Calculated properties

PBEsol on HSE06 geometries run on theta-Al2O3, F–Mg defect pair (FO–MgAl), charge +1, spin 1/2, on the O site with 3 Al at a mean 1.83 Å and the Al site with 6 O at a mean 1.93 Å, about C1 symmetry, nucleus: Al with 6 O at 1.87 to 1.98 Å, 1.98 Å from the atom with the most spin (remark: HSE06, which gave the structure, may spread the hole too far; the isotropic part lacks core polarization) finished: a_iso(²⁷Al) = -10.6 MHz, axial part b of the aluminum-27 hyperfine interaction (A∥ = A_iso + 2b) = 0.44 MHz